AgAl4O7 in C2/m, face: (6 0 -1) by r2SCAN meta-GGA => share of the equilibrium shape on its main form of face 67 %, flatness of the equilibrium shape 3.38, share of the equilibrium shape on {60−1} 0.00 %
BaSrCa5Bi2SiO6 in Cm by r2SCAN meta-GGA => share of the equilibrium shape on its main form of face 51 %
Ta8InTe in P42/m by r²SCAN+rVV10 (remark: 51% if the elements aren't told apart) => share of the equilibrium shape on its main form of face 20 %
CaNiO3 in Pnma by r²SCAN+U => share of the equilibrium shape on its main form of face 55 %, flatness of the equilibrium shape 1.19, elongation of the equilibrium shape 2.56, sphericity of the equilibrium shape 0.81